According to r2SCAN+rVV10, a neutral Ru vacancy (site 1 of 2) in tetragonal Ru3Nb5 in P4/mmm (32-atom host supercell, Ru-rich regime) (remark: doubtful: it includes the strain energy of another functional's geometry) has a ΔEf of 2.62 eV.
According to r2SCAN, a C dopant on a N site (site 2 of 5) in monoclinic SrCsN9 in C2/c (site fraction 1/36) has a substitutional energy of 2.49 eV.
According to PBEsol, rhombohedral Ga4Co3(0001) surface in R-3m (12.8 Å thick layer) has a WF of 4.73 eV.
According to PET-MAD-S 1.6 (machine-learned potential), an In dopant on a Mg site in rhombohedral ZnAg2Sc4Mg in R-3m (site fraction 1/4) has a substitutional energy of -1.08 eV.
According to r2SCAN, neutral Xe in an interstitial position in trigonal YSr2S3 in P-3m1 (supercell of 24 atoms) has a N(E) within ~0.4 eV of EF of 0.242 states/eV per atom.
According to SevenNet-l3i5 (machine-learned potential), Cr substituting for Pt (4-fold site) in Pt2Si in P31m (1 in 18) has a substitutional energy of 0.72 eV.
According to DD-RSH-CAM, Hf substituting for La in LaAl3O6 in C2/c (1 in 4) has a theoretical largest gap near EF of 4.962 eV, a theoretical highest occupied to lowest unoccupied eigenvalue gap of 2.520 eV, a net spin magnetic moment per cell of 1 μB and a largest local spin magnetic moment μ_spin of 0.700 μB.
At the PBEsol level, monoclinic RuTa2Si2(0 0 1) surface in C2/m (7.9 Å thick layer) shows a theoretical band gap of 0.00 eV.
According to OFR2, monoclinic Hg2Cd2SSe3 in Pm has a theoretical highest occupied to lowest unoccupied eigenvalue gap of 0.000 eV.
According to PBEsol, monoclinic NiRhY3(0 1 0) surface in P21/m (7.9 Å thick layer) has a N(E) within ~0.2 eV of EF of 0.879 states/eV per atom.
At the PBEsol level, BaLa4 in I4/mmm (remark: without LO-TO splitting) shows a highest phonon wavenumber at q = 0 (without LO–TO splitting) of 92 1/cm.
At the HSE06 level, trigonal Zr2N in P-3m1 shows a theoretical band gap of 0.00 eV.
At the r2SCAN level, A15 RuCr3 in Pm-3n shows a V/N of 12.1 A^3/atom.
At the r2SCAN level, a neutral Sc-on-Al antisite in YSc4Al2N7 in C2/m (42-atom cell) shows a theoretical largest gap near EF of 0.740 eV and a theoretical highest occupied to lowest unoccupied eigenvalue gap of 0.740 eV.
At the SG4 level, monoclinic In2Ba3As4 in C2/m shows a N(E) within ~0.4 eV of EF of 0.112 states/eV per atom.
According to PET-OMat-S (machine-learned potential), the (110) surface of Co2AlSi in P4/mmm (15.2 Å film) has an E_surf of 1.68 J/m2.
At the r2SCAN level, monoclinic SnGe2SeTe2 in Cm (remark: doubtful: the gap is so narrow that the bands may be inverted) shows a directionally averaged hole effective mass (harmonic mean) of 0.060 mₑ.
According to HISS, tetragonal Rh2WMg(1 1 0) surface in P4/mmm (4.0 Å thick layer) has a WF of 4.51 eV.
At the TPSS level, a sheet of TeSe2 in R-3m (5 layers) shows an IP of 5.48 eV.
According to HSE06, a Ni dopant on a Li site in a sheet of LiH2N (12.5% Ni substitution) has a distance between the outermost atomic planes of 4.518 angstrom and a per-atom area change ΔA/A0 of 1.695 %.
At the r2SCAN level, a Se dopant on a Br site (site 2 of 2) in orthorhombic Cs5HBr4 in Fmmm (site fraction 1/12) (remark: doubtful: the cells may differ in a second way, such as a distortion that only some of them made, so their differences needn't come from the stated change) shows a theoretical highest occupied to lowest unoccupied eigenvalue gap of 0.000 eV.
According to LDA, a two-dimensional crystal of rhombohedral PdPt3S8 in R-3m (2 layers thick) has an electron affinity (EA) of 5.43 eV.
According to r2SCAN0, rhombohedral Zn2Hg2MgS5 in R3m has a theoretical largest gap near EF of 2.606 eV and a theoretical highest occupied to lowest unoccupied eigenvalue gap of 2.606 eV.
According to SevenNet-l3i5 (machine-learned potential), a neutral S vacancy (site 3 of 6) in Zn7S6Te in R3m (42-atom cell, from the pure elements) has a ΔEf of 3.97 eV.
At the rev-vdW-DF2 level, cubic GaInLa2(1 1 0) surface in Fm-3m (16.2 Å thick layer) (remark: doubtful: it includes the strain energy of another functional's geometry) shows an E_surf of 0.95 J/m2.
At the r2SCAN+SOC level, tetragonal Al4CuMo(1 0 1) surface in P4/mmm (6.7 Å thick layer) (remark: doubtful: the cells may differ in a second way, such as a distortion that only some of them made, so their differences needn't come from the stated change) shows an E_surf of 1.07 J/m2.
According to r2SCAN+D3(BJ)-ATM, orthorhombic CuAu5 in Cmmm has a V/N of 16.5 A^3/atom.
At the r2SCAN+SOC level, a neutral Ag vacancy in orthorhombic Zn5Ag2Ru in Fmmm (supercell of 32 atoms) shows a N(E) within ~0.4 eV of EF of 0.332 states/eV per atom.
At the r2SCAN level, Ba2SrAg in R3m shows a ΔEf of -0.07 eV atom⁻¹.
According to r2SCAN, Al substituting for Pt in A15 V3Pt in Pm-3n (25% Al) has a N(E) within ~0.4 eV of EF of 0.994 states/eV per atom.
At the r2SCAN+rVV10 level, orthorhombic Mo2WGe6 in Fmmm (remark: doubtful: it includes the strain energy of another functional's geometry) shows a ΔEf of -0.05 eV atom⁻¹.
According to WC, orthorhombic CoRuTaTi in Pmmm has a N(E) within ~0.4 eV of EF of 0.831 states/eV per atom, a spin polarization ratio near the Fermi energy of 13.30 % and a largest local spin magnetic moment μ_spin of 1.268 μB.